1. rhombohedral Li5Fe2H13 (No. 148): DFT-PBE cell volume per atom 7 Å3/atom
2. orthorhombic MgGa4 (No. 71): DFT-PBE cell volume per atom 19 Å3/atom